Formula; Symmetry; Case; Method; Remark; Result
SrLaPt4; C2/m; -; SevenNet-0 (machine-learned potential); doubtful: it relaxed to a cell whose proportions differ from the given one's by over 8%; frequency of the highest optical mode at Γ in the computed cell 148.8 cm-1
GeO; P213; -; DFT (LDA); -; frequency of the highest optical mode at Γ in the computed cell 457.4 cm-1
monoclinic SrCaAg3In; #8; -; PET-OMat-S (machine-learned potential); -; "frequency of the highest optical mode at Γ in the computed cell 158.5 cm-1; ΔE_mix vs. Cm Sr2Ag3In and Cm Ca2Ag3In 3.639 meV atom⁻¹"
tetragonal AgInGa4S4Se4; #111; -; hybrid DFT (HSE06); -; "frequency of the highest optical mode at Γ in the computed cell 355.8 cm-1; ΔE_mix vs. P-42m AgIn5S4Se4 and P-42m AgGa5S4Se4 9.789 meV atom⁻¹"
rhombohedral CdGaPSe; #160; -; DFT (r2SCAN); -; frequency of the highest optical mode at Γ in the computed cell 344.6 cm-1
orthorhombic MgO2; #58; -; CAM-B3LYP; -; frequency of the highest optical mode at Γ in the computed cell 1006 cm-1
monoclinic Ca2Ta2O7; #12; -; DFT (r2SCAN); -; frequency of the highest optical mode at Γ in the computed cell 905.8 cm-1
monoclinic Sr2AgAuO4; #12; -; DFT (r2SCAN); -; "frequency of the highest optical mode at Γ in the computed cell 551.2 cm-1; ΔE_mix vs. C2/m SrAuO2 and C2/m SrAgO2 26.44 meV atom⁻¹"
monoclinic TaCrCoPt; #10; -; PET-OMat-S (machine-learned potential); -; frequency of the highest optical mode at Γ in the computed cell 262.4 cm-1
L10 MnPd; P4/mmm; -1.5% uniaxial strain along [110]; PET-OMat-S (machine-learned potential); doubtful: it relaxed to a cell whose proportions differ from the given one's by over 8%; "frequency of the highest optical mode at Γ in the computed cell 201.7 cm-1; total energy per atom referenced to zero strain -0.014 meV atom⁻¹; σ (uniaxial, tension positive) 0.362 GPa"
orthorhombic Cs3RbC4N4; #42; -; DFT (r2SCAN); -; "frequency of the highest optical mode at Γ in the computed cell 2135 cm-1; ΔE_mix vs. Pmmn RbCN and Pmmn CsCN 1.215 meV atom⁻¹"
monoclinic H2AlCoO4; #8; -; r²SCAN+rVV10; -; "frequency of the highest optical mode at Γ in the computed cell 3257 cm-1; ΔE_mix vs. Cmc21 HCoO2 and Cmc21 HAlO2 0.664 meV atom⁻¹"
Ag2Cd2I5Cl; Cm; -; DFT-PBEsol; -; frequency of the highest optical mode at Γ in the computed cell 178.2 cm-1
monoclinic MgHgCd2Te4; #8; -; hybrid DFT (HSE06); -; frequency of the highest optical mode at Γ in the computed cell 249.0 cm-1
TaVPt2Al2; P-4m2; -; DFT (r2SCAN); -; "frequency of the highest optical mode at Γ in the computed cell 344.9 cm-1; ΔE_mix vs. F-43m TaPtAl and F-43m VPtAl 14.70 meV atom⁻¹"
YAg2Ga2; Fmmm; -; MACE-MPA-0 (machine-learned potential); -; frequency of the highest optical mode at Γ in the computed cell 218.5 cm-1
orthorhombic Ba3CaBe2N4; #38; -; hybrid DFT (HSE06); -; frequency of the highest optical mode at Γ in the computed cell 1244 cm-1
monoclinic Ca4LaYN4; #10; -; PET-OMat-S (machine-learned potential); -; "frequency of the highest optical mode at Γ in the computed cell 490.7 cm-1; ΔE_mix vs. R-3m Ca2LaN2 and R-3m Ca2YN2 13.29 meV atom⁻¹"
monoclinic GaAlB2As4; #6; -; hybrid DFT (HSE06); -; frequency of the highest optical mode at Γ in the computed cell 657.3 cm-1
monoclinic Ra2SrCaBr8; #12; -; DFT (r2SCAN); -; "frequency of the highest optical mode at Γ in the computed cell 154.5 cm-1; ΔE_mix vs. R-3m RaSrBr4 and R-3m RaCaBr4 1.414 meV atom⁻¹"
monoclinic CdZnTe2; #8; -; SevenNet-0 (machine-learned potential); -; frequency of the highest optical mode at Γ in the computed cell 157.1 cm-1
orthorhombic Si2Ge3C; #44; -; hybrid DFT (HSE06); -; "frequency of the highest optical mode at Γ in the computed cell 670.8 cm-1; ΔE_mix vs. Imm2 Si5C and Imm2 Ge5C 70.14 meV atom⁻¹"
CaAgCuSi2; F222; -; PET-OMAD-S (machine-learned potential); -; frequency of the highest optical mode at Γ in the computed cell 437.9 cm-1
monoclinic InTe; #8; -; HSE06+D3; -; frequency of the highest optical mode at Γ in the computed cell 207.0 cm-1
monoclinic AlB2AsPSb; #8; -; hybrid DFT (HSE06); -; "frequency of the highest optical mode at Γ in the computed cell 702.2 cm-1; ΔE_mix vs. P3m1 AlB2P2Sb and P3m1 AlB2As2Sb 1.109 meV atom⁻¹"
rhombohedral K3Ag3As2; #166; -; DFT-PBEsol; -; frequency of the highest optical mode at Γ in the computed cell 242.8 cm-1
rhombohedral CsYIn2Br6; #146; -; DFT (r2SCAN); -; frequency of the highest optical mode at Γ in the computed cell 177.5 cm-1
orthorhombic CdZn3Te4; #25; -; hybrid DFT (HSE06); -; frequency of the highest optical mode at Γ in the computed cell 182.1 cm-1
seifertite (SiO2); #60; -; r²SCAN+D3(BJ)-ATM; -; frequency of the highest optical mode at Γ in the computed cell 938.9 cm-1
HfZr2SSe5; Cm; -; HSE06+D3; -; "frequency of the highest optical mode at Γ in the computed cell 301.6 cm-1; ΔE_mix vs. P31m Zr3SSe5 and P31m Hf3SSe5 0.722 meV atom⁻¹"
orthorhombic MoO3; #57; -; DFT-PBEsol; -; frequency of the highest optical mode at Γ in the computed cell 999.4 cm-1
NbNO; C2/m; -; DFT-PBEsol; -; frequency of the highest optical mode at Γ in the computed cell 913.3 cm-1